Relaxed structures from a DFT study of interstitial B at the C core of the basal 90° Shockley partial in SiC (P63mc)

They can include metastable forms and reference structures, such as a clean host or a free molecule. Learned potentials proposed many of the starting structures, and made any amorphous part.

The defect in the dipole's cell (BC448Si448, net moment 1 μB), relaxed in r2SCAN:
897
Lattice="19.5527 -20.1928 -1.5565 17.7566 20.1928 1.5522 0 0 12.3107" pbc="T T T"
C 17.568 -17.966 -0.02
Si 19.36 -17.344 -0.017
C 19.45 -15.45 -0.016
Si 15.936 -14.793 -0.015
Si 21.239 -14.827 -0.016
C 15.969 -12.902 -0.013
C 21.282 -12.924 -0.015
Si 14.206 -12.271 -0.012
Si 19.512 -12.289 -0.014
Si 24.853 -12.318 -0.019
C 14.205 -10.397 -0.012
C 19.522 -10.397 -0.013
C 24.866 -10.405 -0.014
Si 12.43 -9.783 -0.012
Si 17.744 -9.765 -0.011
Si 23.085 -9.76 -0.013
Si 28.432 -9.768 -0.015
C 12.415 -7.909 -0.015
C 17.725 -7.873 -0.01
C 23.078 -7.849 -0.01
C 28.44 -7.838 -0.009
Si 8.881 -7.332 -0.022
Si 14.176 -7.279 -0.01
Si 19.494 -7.242 -0.01
Si 24.859 -7.203 -0.009
Si 30.231 -7.21 -0.018
C 8.879 -5.473 -0.034
C 14.14 -5.403 -0.008
C 19.444 -5.352 -0.008
C 24.832 -5.29 -0.004
C 30.255 -5.293 -0.023
Si 5.382 -4.826 -0.025
Si 10.632 -4.838 -0.01
Si 15.886 -4.748 -0.008
Si 21.209 -4.708 -0.01
Si 32.074 -4.692 -0.014
Si 26.619 -4.622 0.03
C 5.434 -2.951 -0.035
C 10.613 -2.971 -0.001
C 15.796 -2.857 -0.005
C 21.099 -2.813 -0.013
C 32.153 -2.786 -0.021
Si 8.875 -2.379 -0.039
Si 14.015 -2.251 -0.006
Si 3.727 -2.245 -0.014
Si 19.282 -2.198 -0.007
Si 24.648 -2.118 0.01
Si 30.367 -2.109 -0.032
C 13.856 -0.361 0.004
C 3.861 -0.347 -0.011
C 19.08 -0.312 -0.005
C 35.982 -0.306 -0.014
Si 12.065 0.256 0.021
C 26.565 -2.687 0.089
C 8.72 -0.53 0.063
Si 27.171 0.54 0.368
B 7.768 -0.513 1.422
Si 9.648 0.279 1.42
Si 25.085 0.537 1.401
C 20.217 -17.981 1.526
Si 22.028 -17.365 1.529
C 22.115 -15.469 1.524
C 16.802 -15.431 1.523
Si 23.917 -14.858 1.521
Si 18.58 -14.808 1.522
C 13.326 -12.878 1.527
C 18.622 -12.912 1.524
C 23.953 -12.945 1.522
Si 16.856 -12.279 1.524
Si 22.178 -12.299 1.523
C 11.55 -10.403 1.528
C 16.861 -10.396 1.526
C 22.192 -10.398 1.526
C 27.539 -10.415 1.524
Si 9.774 -9.798 1.527
Si 15.086 -9.773 1.528
Si 20.41 -9.764 1.527
Si 25.76 -9.76 1.525
C 9.766 -7.931 1.519
C 15.067 -7.89 1.528
C 20.394 -7.864 1.529
C 25.762 -7.837 1.529
Si 11.531 -7.312 1.524
Si 16.829 -7.256 1.529
Si 22.17 -7.229 1.529
Si 27.548 -7.193 1.534
C 6.234 -5.46 1.523
C 11.513 -5.447 1.523
C 16.781 -5.371 1.532
C 22.124 -5.334 1.53
C 27.556 -5.273 1.545
Si 8.005 -4.883 1.506
Si 13.254 -4.782 1.529
Si 18.536 -4.727 1.531
Si 23.896 -4.679 1.532
Si 29.381 -4.659 1.531
C 8.01 -3.04 1.48
C 2.86 -2.872 1.538
C 13.195 -2.895 1.535
C 18.428 -2.834 1.532
C 23.783 -2.784 1.534
C 29.45 -2.761 1.53
Si 6.265 -2.399 1.519
Si 11.434 -2.301 1.532
Si 16.628 -2.217 1.539
Si 21.95 -2.176 1.531
Si 33.104 -2.175 1.523
C 6.295 -0.515 1.523
C 1.293 -0.321 1.545
C 21.708 -0.293 1.529
C 33.344 -0.282 1.496
Si 19.912 0.329 1.538
Si 35.142 0.336 1.518
Si 29.919 0.396 1.521
C 9.017 2.121 1.487
C 3.333 2.188 1.541
C 14.4 2.179 1.55
C 19.737 2.221 1.54
C 24.915 2.389 1.55
Si 5.167 2.787 1.536
Si 10.788 2.794 1.534
Si 16.171 2.824 1.544
Si 21.479 2.867 1.538
Si 31.853 2.896 1.54
C 5.244 4.689 1.535
C 10.707 4.678 1.538
C 16.079 4.714 1.541
C 21.404 4.752 1.544
C 31.919 4.783 1.54
Si 7.055 5.294 1.521
Si 12.486 5.325 1.541
Si 17.848 5.357 1.542
Si 28.427 5.463 1.547
C 7.078 7.219 1.532
C 12.451 7.23 1.541
C 17.803 7.252 1.542
C 23.122 7.287 1.548
C 28.427 7.328 1.543
Si 10.657 7.848 1.539
Si 16.017 7.871 1.542
Si 21.345 7.89 1.544
Si 26.653 7.923 1.55
C 10.658 9.766 1.542
C 16.007 9.764 1.543
C 21.328 9.767 1.542
C 26.644 9.785 1.543
Si 14.228 10.4 1.543
Si 19.556 10.395 1.543
Si 24.869 10.391 1.543
C 14.246 12.306 1.545
C 19.564 12.284 1.543
C 24.865 12.261 1.54
Si 16.034 12.928 1.544
Si 21.337 12.895 1.542
C 16.084 14.821 1.545
C 21.368 14.773 1.54
Si 17.878 15.447 1.545
C 17.983 17.343 1.546
Si 16.236 17.992 1.545
Si 27.659 -2.094 1.605
C 11.341 -0.409 1.564
C 16.423 -0.331 1.554
Si 3.087 0.297 1.552
Si 14.607 0.287 1.578
C 30.079 2.29 1.556
Si 26.664 2.995 1.6
C 26.667 4.851 1.572
Si 23.153 5.407 1.551
C 28.151 -0.24 1.736
C 8.694 -0.54 2.724
C 8.885 -5.482 3.045
Si 8.882 -2.377 2.982
Si 24.689 -2.121 3.042
C 24.421 -0.237 2.998
C 30.81 -0.25 3.012
Si 22.568 0.361 3.046
Si 32.551 0.361 3.047
Si 7.958 2.718 3.012
C 7.957 4.638 3.044
C 17.563 -17.963 3.059
Si 19.355 -17.339 3.061
C 19.446 -15.447 3.061
Si 15.946 -14.779 3.063
Si 21.237 -14.823 3.061
C 15.976 -12.894 3.064
C 21.28 -12.921 3.062
Si 14.208 -12.272 3.067
Si 19.51 -12.288 3.063
Si 24.855 -12.317 3.059
C 14.207 -10.399 3.067
C 19.521 -10.396 3.065
C 24.867 -10.405 3.064
Si 12.433 -9.787 3.065
Si 17.743 -9.766 3.066
Si 23.086 -9.76 3.065
Si 28.432 -9.766 3.066
C 12.419 -7.917 3.061
C 17.723 -7.874 3.068
C 23.078 -7.849 3.067
C 28.44 -7.837 3.074
Si 8.885 -7.339 3.059
Si 14.177 -7.28 3.066
Si 19.493 -7.243 3.068
Si 24.86 -7.204 3.068
Si 30.231 -7.21 3.075
C 14.14 -5.403 3.067
C 19.442 -5.354 3.07
C 24.834 -5.294 3.068
C 30.257 -5.293 3.082
Si 5.392 -4.82 3.076
Si 10.637 -4.842 3.058
Si 15.883 -4.746 3.071
Si 21.206 -4.71 3.069
Si 32.08 -4.7 3.072
Si 26.622 -4.625 3.074
C 10.625 -2.968 3.063
C 5.459 -2.94 3.093
C 15.789 -2.853 3.077
C 21.092 -2.817 3.069
C 32.172 -2.805 3.074
C 26.574 -2.691 3.077
Si 3.748 -2.243 3.085
Si 14.001 -2.249 3.088
Si 19.278 -2.2 3.072
Si 30.405 -2.113 3.067
C 13.755 -0.365 3.146
C 3.916 -0.347 3.105
C 19.067 -0.315 3.069
C 35.974 -0.303 3.071
Si 5.717 0.233 3.112
Si 0.471 0.32 3.089
Si 17.272 0.312 3.082
C 6.069 2.12 3.054
C 11.688 2.124 3.1
C 17.086 2.206 3.079
C 22.363 2.248 3.079
C 32.703 2.256 3.072
C 27.526 2.38 3.146
Si 13.477 2.786 3.093
Si 18.839 2.845 3.077
Si 24.077 2.933 3.1
Si 34.477 2.872 3.07
Si 29.275 3.002 3.09
C 13.39 4.684 3.082
C 18.75 4.732 3.08
C 24.036 4.804 3.1
C 29.3 4.855 3.081
Si 9.764 5.28 3.074
Si 15.169 5.337 3.082
Si 20.508 5.376 3.082
Si 25.786 5.45 3.106
Si 31.069 5.441 3.079
C 9.76 7.206 3.079
C 15.128 7.24 3.082
C 20.467 7.265 3.083
C 25.772 7.317 3.092
Si 7.978 7.856 3.074
Si 13.338 7.861 3.083
Si 18.687 7.879 3.081
Si 23.997 7.909 3.086
Si 29.311 7.925 3.082
C 13.332 9.766 3.083
C 18.672 9.765 3.082
C 23.984 9.776 3.082
Si 11.552 10.415 3.082
Si 16.897 10.399 3.082
Si 22.209 10.391 3.082
C 11.565 12.339 3.084
C 16.913 12.296 3.083
C 22.21 12.269 3.081
Si 13.361 12.948 3.083
Si 18.692 12.917 3.082
Si 23.982 12.867 3.079
C 13.403 14.848 3.083
C 18.739 14.806 3.084
Si 20.522 15.425 3.084
Si 15.211 15.465 3.084
C 15.313 17.363 3.084
Si 18.881 17.977 3.09
Si 11.896 0.225 3.201
Si 27.873 0.567 3.439
Si 8.384 0.199 4.38
C 8.071 -3 4.541
Si 29.962 0.543 4.469
C 8.806 2.076 4.545
C 20.217 -17.977 4.597
Si 22.026 -17.357 4.599
C 22.114 -15.463 4.598
C 16.799 -15.432 4.601
Si 23.917 -14.854 4.594
Si 18.578 -14.807 4.601
C 13.323 -12.885 4.606
C 18.621 -12.911 4.602
C 23.953 -12.943 4.597
Si 16.856 -12.279 4.604
Si 22.178 -12.298 4.6
C 11.552 -10.404 4.606
C 16.86 -10.395 4.606
C 22.192 -10.397 4.603
C 27.539 -10.417 4.602
Si 9.775 -9.805 4.604
Si 15.085 -9.771 4.606
Si 20.411 -9.763 4.604
Si 25.761 -9.76 4.603
C 9.768 -7.943 4.595
C 15.064 -7.888 4.607
C 20.396 -7.862 4.606
C 25.761 -7.836 4.607
Si 11.532 -7.322 4.598
Si 16.828 -7.255 4.607
Si 22.173 -7.226 4.606
Si 27.543 -7.184 4.613
C 6.257 -5.456 4.603
C 11.516 -5.462 4.595
C 16.779 -5.371 4.61
C 22.131 -5.328 4.607
C 27.533 -5.249 4.624
Si 8.025 -4.863 4.579
Si 13.256 -4.796 4.609
Si 18.535 -4.727 4.609
Si 23.908 -4.672 4.605
Si 29.335 -4.609 4.607
C 2.866 -2.868 4.623
C 13.198 -2.915 4.618
C 18.427 -2.835 4.611
C 23.818 -2.768 4.597
C 29.332 -2.634 4.602
Si 11.428 -2.369 4.641
Si 6.38 -2.294 4.609
Si 16.63 -2.217 4.616
Si 21.962 -2.174 4.6
Si 33.113 -2.175 4.605
C 6.591 -0.4 4.649
C 1.328 -0.318 4.635
C 16.44 -0.33 4.622
C 21.711 -0.293 4.575
C 33.342 -0.283 4.602
Si 14.636 0.289 4.642
Si 19.914 0.329 4.596
Si 35.137 0.338 4.611
Si 25.125 0.387 4.598
C 3.357 2.188 4.626
C 14.42 2.182 4.624
C 19.734 2.221 4.613
C 24.962 2.286 4.631
C 30.137 2.393 4.618
Si 10.697 2.682 4.613
Si 5.2 2.772 4.62
Si 16.181 2.828 4.62
Si 21.473 2.868 4.615
Si 31.886 2.94 4.613
C 10.663 4.617 4.616
C 5.255 4.679 4.614
C 16.084 4.716 4.619
C 21.401 4.753 4.62
C 26.665 4.838 4.648
C 31.938 4.812 4.616
Si 7.064 5.288 4.601
Si 12.46 5.296 4.618
Si 17.851 5.359 4.619
Si 23.147 5.42 4.627
Si 28.427 5.452 4.63
C 7.08 7.215 4.611
C 12.439 7.215 4.618
C 17.805 7.253 4.621
C 23.119 7.295 4.625
C 28.428 7.321 4.624
Si 10.655 7.852 4.617
Si 16.019 7.871 4.62
Si 21.343 7.893 4.622
Si 26.654 7.92 4.628
C 10.658 9.769 4.62
C 16.007 9.765 4.621
C 21.327 9.769 4.621
C 26.645 9.781 4.619
Si 14.229 10.403 4.621
Si 19.556 10.397 4.621
Si 24.869 10.389 4.62
C 14.246 12.31 4.622
C 19.565 12.286 4.621
C 24.866 12.259 4.616
Si 16.034 12.929 4.622
Si 21.34 12.898 4.621
C 16.084 14.823 4.623
C 21.374 14.778 4.623
Si 17.878 15.449 4.624
C 17.982 17.346 4.629
Si 16.233 17.993 4.626
Si 27.381 -2.066 4.671
Si 3.146 0.298 4.657
Si 26.671 2.977 4.674
C 11.043 -0.54 4.847
C 26.898 -0.233 4.798
C 9.482 -0.551 5.628
Si 8.981 -2.383 6.024
C 17.565 -17.963 6.133
Si 19.356 -17.339 6.134
C 19.448 -15.446 6.138
Si 15.936 -14.793 6.14
Si 21.237 -14.822 6.137
C 15.969 -12.902 6.142
C 21.281 -12.92 6.139
Si 14.206 -12.271 6.143
Si 19.511 -12.287 6.141
Si 24.854 -12.318 6.137
C 14.206 -10.398 6.144
C 19.521 -10.396 6.143
C 24.867 -10.405 6.141
Si 12.431 -9.786 6.146
Si 17.744 -9.765 6.144
Si 23.085 -9.76 6.142
Si 28.432 -9.768 6.142
C 12.415 -7.913 6.145
C 17.724 -7.872 6.145
C 23.078 -7.849 6.145
C 28.44 -7.838 6.147
Si 8.884 -7.35 6.131
Si 14.175 -7.28 6.148
Si 19.494 -7.242 6.145
Si 24.859 -7.203 6.146
Si 30.231 -7.211 6.138
C 8.891 -5.501 6.112
C 19.444 -5.353 6.146
C 30.255 -5.293 6.133
Si 10.649 -4.887 6.149
Si 5.405 -4.807 6.139
Si 21.209 -4.709 6.145
Si 32.073 -4.692 6.141
C 5.488 -2.919 6.138
C 21.1 -2.813 6.142
C 32.151 -2.786 6.134
Si 19.284 -2.199 6.147
Si 30.366 -2.109 6.123
C 19.088 -0.312 6.146
C 24.243 -0.263 6.102
C 35.985 -0.304 6.141
C 30.628 -0.216 6.075
Si 22.502 0.351 6.126
Si 32.48 0.372 6.118
C 11.707 2.121 6.147
C 22.354 2.247 6.149
Si 7.96 2.712 6.122
C 7.962 4.636 6.141
C 14.137 -5.403 6.152
C 24.832 -5.29 6.151
Si 15.883 -4.747 6.15
Si 26.619 -4.622 6.185
C 10.663 -3.057 6.163
C 15.791 -2.856 6.156
C 26.566 -2.687 6.244
Si 14.007 -2.251 6.161
Si 3.779 -2.239 6.159
Si 24.649 -2.118 6.165
C 13.816 -0.362 6.174
C 4.038 -0.347 6.207
Si 12.013 0.227 6.221
Si 0.469 0.323 6.154
Si 17.283 0.313 6.155
C 6.098 2.134 6.18
C 17.089 2.206 6.158
C 32.689 2.258 6.15
C 27.515 2.357 6.225
Si 13.483 2.796 6.152
Si 18.842 2.844 6.156
Si 24.071 2.937 6.153
Si 34.471 2.87 6.151
Si 29.267 2.951 6.173
C 13.392 4.689 6.156
C 18.752 4.732 6.158
C 24.033 4.806 6.158
C 29.293 4.824 6.167
Si 9.764 5.278 6.151
Si 15.17 5.34 6.156
Si 20.51 5.376 6.16
Si 25.786 5.448 6.18
Si 31.063 5.429 6.157
C 9.761 7.206 6.155
C 15.129 7.241 6.158
C 20.468 7.264 6.161
C 25.772 7.315 6.168
Si 7.978 7.855 6.153
Si 13.338 7.858 6.156
Si 18.688 7.88 6.16
Si 23.997 7.907 6.164
Si 29.312 7.925 6.16
C 13.334 9.763 6.158
C 18.672 9.766 6.16
C 23.985 9.774 6.16
Si 11.554 10.41 6.16
Si 16.898 10.399 6.16
Si 22.212 10.393 6.159
C 11.571 12.327 6.163
C 16.913 12.297 6.161
C 22.216 12.273 6.158
Si 13.364 12.945 6.163
Si 18.694 12.918 6.16
Si 23.99 12.87 6.157
C 13.409 14.845 6.165
C 18.742 14.807 6.162
Si 20.525 15.43 6.164
Si 15.213 15.464 6.163
C 15.318 17.361 6.164
Si 18.89 17.979 6.172
Si 5.926 0.239 6.252
Si 27.171 0.54 6.523
Si 9.434 0.198 7.45
Si 8.027 -4.874 7.633
C 8.07 -3.03 7.559
C 33.338 -0.281 7.648
Si 25.084 0.537 7.557
C 8.981 2.085 7.609
C 20.212 -17.979 7.673
Si 22.021 -17.358 7.673
C 22.112 -15.464 7.675
C 16.802 -15.431 7.678
Si 23.915 -14.853 7.673
Si 18.58 -14.807 7.677
C 13.326 -12.878 7.683
C 18.622 -12.911 7.679
C 23.952 -12.942 7.676
Si 16.856 -12.279 7.68
Si 22.177 -12.298 7.679
C 11.55 -10.404 7.686
C 16.861 -10.396 7.682
C 22.192 -10.397 7.681
C 27.54 -10.418 7.68
Si 9.773 -9.8 7.686
Si 15.086 -9.773 7.684
Si 20.41 -9.764 7.682
Si 25.761 -9.762 7.681
C 9.765 -7.934 7.679
C 15.066 -7.89 7.685
C 20.395 -7.864 7.684
C 25.762 -7.838 7.684
Si 11.531 -7.319 7.691
Si 16.829 -7.256 7.685
Si 22.171 -7.229 7.684
Si 27.548 -7.194 7.69
C 6.252 -5.455 7.676
C 11.513 -5.459 7.698
C 16.781 -5.371 7.687
C 22.125 -5.334 7.685
C 27.555 -5.273 7.701
Si 13.249 -4.784 7.691
Si 18.537 -4.728 7.686
Si 23.897 -4.679 7.688
Si 29.38 -4.659 7.686
C 2.868 -2.875 7.684
C 13.183 -2.894 7.701
C 18.432 -2.835 7.686
C 23.784 -2.784 7.689
C 29.449 -2.761 7.686
Si 6.371 -2.356 7.69
Si 11.412 -2.306 7.694
Si 16.634 -2.216 7.692
Si 21.951 -2.176 7.686
Si 33.101 -2.175 7.676
C 11.211 -0.419 7.749
C 1.311 -0.318 7.685
C 16.446 -0.329 7.695
C 21.71 -0.293 7.683
Si 3.117 0.302 7.693
Si 14.643 0.292 7.705
Si 19.916 0.329 7.691
Si 35.134 0.337 7.667
Si 29.918 0.396 7.677
C 3.339 2.194 7.692
C 14.41 2.184 7.697
C 19.739 2.222 7.694
C 30.079 2.29 7.711
C 24.914 2.389 7.705
Si 5.174 2.794 7.691
Si 10.77 2.758 7.678
Si 16.176 2.828 7.696
Si 21.48 2.867 7.693
Si 31.852 2.896 7.695
C 5.246 4.693 7.689
C 10.696 4.658 7.689
C 16.081 4.717 7.696
C 21.404 4.752 7.699
C 31.918 4.783 7.696
C 26.667 4.851 7.728
Si 7.059 5.291 7.678
Si 12.477 5.316 7.695
Si 17.849 5.359 7.696
Si 23.153 5.407 7.706
Si 28.427 5.463 7.702
C 7.079 7.217 7.69
C 12.447 7.225 7.696
C 17.804 7.253 7.698
C 23.123 7.286 7.703
C 28.428 7.328 7.699
Si 10.656 7.847 7.696
Si 16.018 7.871 7.697
Si 21.346 7.89 7.7
Si 26.653 7.921 7.706
C 10.657 9.766 7.698
C 16.007 9.765 7.698
C 21.33 9.768 7.698
C 26.645 9.782 7.699
Si 14.228 10.4 7.699
Si 19.558 10.398 7.698
Si 24.868 10.387 7.698
C 14.247 12.306 7.701
C 19.569 12.288 7.698
C 24.866 12.255 7.695
Si 16.034 12.928 7.7
Si 21.345 12.901 7.697
C 16.084 14.821 7.701
C 21.384 14.782 7.697
Si 17.878 15.447 7.701
C 17.982 17.343 7.704
Si 16.236 17.993 7.701
Si 27.659 -2.094 7.761
Si 26.664 2.995 7.755
C 6.751 -0.524 7.911
C 28.151 -0.24 7.892
C 8.306 -0.539 8.735
Si 8.803 -2.353 9.107
C 17.563 -17.965 9.214
Si 19.354 -17.342 9.214
C 19.447 -15.449 9.216
Si 15.947 -14.779 9.219
Si 21.236 -14.824 9.216
C 15.976 -12.894 9.22
C 21.28 -12.922 9.217
Si 14.208 -12.272 9.223
Si 19.51 -12.288 9.219
Si 24.855 -12.321 9.215
C 14.207 -10.399 9.223
C 19.521 -10.397 9.221
C 24.868 -10.407 9.219
Si 12.432 -9.786 9.225
Si 17.743 -9.767 9.222
Si 23.086 -9.762 9.22
Si 28.432 -9.768 9.221
C 12.418 -7.916 9.226
C 17.724 -7.874 9.223
C 23.079 -7.85 9.222
C 28.44 -7.838 9.229
Si 8.88 -7.328 9.214
Si 14.177 -7.28 9.223
Si 19.494 -7.243 9.223
Si 24.86 -7.205 9.223
Si 30.231 -7.211 9.23
C 8.873 -5.465 9.2
C 14.14 -5.403 9.224
C 19.443 -5.354 9.225
C 24.834 -5.294 9.223
C 30.257 -5.293 9.237
Si 5.396 -4.819 9.22
Si 10.617 -4.82 9.216
Si 15.885 -4.747 9.227
Si 21.207 -4.711 9.224
Si 32.08 -4.7 9.227
Si 26.622 -4.625 9.23
C 5.471 -2.946 9.221
C 10.571 -2.93 9.22
C 15.794 -2.855 9.231
C 21.094 -2.818 9.224
C 32.171 -2.805 9.229
C 26.574 -2.691 9.232
Si 3.757 -2.25 9.219
Si 14.01 -2.245 9.236
Si 19.282 -2.2 9.226
Si 24.689 -2.121 9.198
Si 30.404 -2.113 9.222
C 3.918 -0.352 9.225
C 13.823 -0.356 9.246
C 19.074 -0.315 9.223
C 35.964 -0.303 9.213
C 24.42 -0.237 9.154
C 30.809 -0.25 9.167
Si 0.456 0.322 9.22
Si 17.282 0.313 9.231
Si 22.567 0.36 9.202
Si 32.55 0.361 9.202
C 6.054 2.127 9.214
C 11.701 2.133 9.232
C 17.088 2.207 9.233
C 22.363 2.248 9.235
C 32.703 2.256 9.227
Si 7.947 2.676 9.161
Si 13.483 2.797 9.239
Si 18.84 2.846 9.231
Si 34.476 2.872 9.225
Si 29.275 3.002 9.246
C 7.959 4.612 9.202
C 13.393 4.689 9.235
C 18.752 4.733 9.234
C 29.3 4.855 9.237
Si 9.761 5.264 9.227
Si 15.17 5.341 9.236
Si 20.509 5.377 9.237
Si 31.069 5.44 9.235
C 9.759 7.197 9.233
C 15.128 7.242 9.237
C 20.468 7.265 9.238
C 25.773 7.316 9.248
Si 7.979 7.852 9.231
Si 13.336 7.858 9.237
Si 18.688 7.88 9.236
Si 23.997 7.908 9.242
Si 29.311 7.925 9.239
C 13.332 9.764 9.238
C 18.673 9.766 9.236
C 23.985 9.774 9.238
Si 11.552 10.414 9.237
Si 16.898 10.399 9.237
Si 22.211 10.393 9.237
C 11.565 12.338 9.24
C 16.914 12.296 9.238
C 22.215 12.272 9.236
Si 13.361 12.948 9.238
Si 18.694 12.917 9.237
Si 23.988 12.871 9.232
C 13.402 14.848 9.237
C 18.743 14.805 9.237
Si 20.527 15.426 9.235
Si 15.209 15.464 9.238
C 15.309 17.362 9.236
Si 18.89 17.977 9.238
Si 5.715 0.241 9.252
Si 11.991 0.252 9.251
C 27.526 2.38 9.301
Si 24.077 2.932 9.255
C 24.036 4.804 9.256
Si 25.786 5.45 9.262
Si 27.873 0.567 9.596
Si 29.963 0.543 10.625
Si 8.012 -4.841 10.738
C 8.039 -2.964 10.713
C 21.709 -0.293 10.733
Si 8.227 0.176 10.673
C 8.8 2.025 10.717
C 20.215 -17.982 10.752
Si 22.022 -17.363 10.753
C 22.113 -15.467 10.753
C 16.8 -15.433 10.757
Si 23.915 -14.855 10.751
Si 18.58 -14.81 10.757
C 13.322 -12.884 10.761
C 18.622 -12.913 10.758
C 23.952 -12.944 10.753
Si 16.856 -12.28 10.76
Si 22.177 -12.299 10.756
C 11.549 -10.402 10.762
C 16.861 -10.396 10.761
C 22.192 -10.398 10.759
C 27.539 -10.419 10.757
Si 9.773 -9.797 10.761
Si 15.086 -9.771 10.761
Si 20.411 -9.763 10.76
Si 25.761 -9.761 10.759
C 9.764 -7.929 10.753
C 15.067 -7.888 10.762
C 20.396 -7.862 10.762
C 25.761 -7.836 10.763
Si 11.527 -7.305 10.756
Si 16.829 -7.256 10.762
Si 22.173 -7.226 10.762
Si 27.543 -7.184 10.768
C 6.251 -5.456 10.755
C 11.504 -5.434 10.754
C 16.782 -5.372 10.764
C 22.131 -5.328 10.762
C 27.533 -5.249 10.78
Si 13.255 -4.791 10.762
Si 18.537 -4.728 10.764
Si 23.908 -4.672 10.761
Si 29.335 -4.609 10.763
C 2.853 -2.875 10.755
C 13.192 -2.915 10.767
C 18.431 -2.835 10.765
C 23.817 -2.768 10.752
C 29.332 -2.634 10.758
Si 6.324 -2.298 10.759
Si 11.416 -2.335 10.768
Si 16.636 -2.217 10.768
Si 21.962 -2.174 10.756
Si 33.114 -2.176 10.759
Si 27.381 -2.066 10.827
C 11.404 -0.499 10.807
C 6.437 -0.407 10.792
C 1.284 -0.32 10.757
C 16.453 -0.329 10.771
C 33.343 -0.283 10.757
Si 3.075 0.3 10.758
Si 14.658 0.293 10.775
Si 19.911 0.328 10.754
Si 35.138 0.336 10.763
Si 25.125 0.387 10.754
C 3.338 2.189 10.766
C 14.42 2.185 10.774
C 19.732 2.221 10.77
C 24.962 2.286 10.787
C 30.138 2.393 10.774
Si 10.702 2.657 10.76
Si 5.181 2.785 10.766
Si 16.182 2.829 10.773
Si 21.472 2.867 10.771
Si 31.887 2.939 10.769
Si 26.671 2.977 10.829
C 10.659 4.601 10.769
C 5.247 4.686 10.766
C 16.085 4.717 10.773
C 21.401 4.753 10.775
C 26.665 4.838 10.804
C 31.938 4.812 10.772
Si 7.063 5.274 10.755
Si 12.459 5.29 10.772
Si 17.852 5.359 10.774
Si 23.146 5.42 10.782
Si 28.427 5.452 10.786
C 7.081 7.207 10.766
C 12.438 7.211 10.774
C 17.805 7.253 10.775
C 23.118 7.295 10.781
C 28.427 7.321 10.78
Si 10.653 7.846 10.772
Si 16.019 7.872 10.774
Si 21.343 7.893 10.777
Si 26.653 7.921 10.784
C 10.657 9.765 10.775
C 16.007 9.765 10.775
C 21.328 9.77 10.776
C 26.645 9.782 10.777
Si 14.229 10.403 10.775
Si 19.556 10.397 10.776
Si 24.869 10.391 10.776
C 14.246 12.309 10.776
C 19.566 12.286 10.776
C 24.866 12.261 10.772
Si 16.034 12.928 10.776
Si 21.341 12.897 10.775
C 16.083 14.822 10.776
C 21.377 14.775 10.774
Si 17.876 15.447 10.775
C 17.978 17.344 10.773
Si 16.23 17.993 10.774
C 26.897 -0.233 10.953
C 30.631 -0.216 12.231
C 24.242 -0.263 12.258
Si 5.646 0.244 12.301
Si 0.464 0.319 12.307
Si 17.271 0.312 12.318
Si 22.501 0.351 12.283
Si 32.484 0.372 12.275
C 6.051 2.122 12.321
C 11.71 2.133 12.305
C 17.084 2.205 12.316
C 22.353 2.247 12.305
C 32.691 2.257 12.306
Si 7.954 2.683 12.291
Si 13.49 2.801 12.307
Si 18.839 2.843 12.312
Si 24.071 2.937 12.308
Si 34.473 2.868 12.307
Si 29.267 2.951 12.329
C 7.956 4.617 12.3
C 13.395 4.691 12.311
C 18.751 4.731 12.314
C 24.033 4.806 12.314
C 29.293 4.824 12.323
Si 9.762 5.269 12.304
Si 15.172 5.341 12.31
Si 20.509 5.375 12.315
Si 25.786 5.448 12.336
Si 31.062 5.429 12.313
C 9.759 7.199 12.309
C 15.13 7.241 12.312
C 20.468 7.264 12.316
C 25.772 7.315 12.324
Si 7.978 7.852 12.306
Si 13.338 7.859 12.31
Si 18.687 7.879 12.315
Si 23.997 7.908 12.32
Si 29.311 7.927 12.316
C 13.334 9.763 12.312
C 18.672 9.765 12.315
C 23.985 9.776 12.315
Si 11.554 10.409 12.314
Si 16.897 10.398 12.315
Si 22.211 10.393 12.315
C 11.571 12.327 12.317
C 16.912 12.296 12.315
C 22.215 12.273 12.314
Si 13.364 12.945 12.317
Si 18.691 12.916 12.314
Si 23.99 12.871 12.311
C 13.409 14.844 12.32
C 18.737 14.805 12.314
Si 20.519 15.424 12.311
Si 15.214 15.463 12.317
C 15.319 17.362 12.317
Si 18.877 17.976 12.311
C 27.516 2.357 12.38
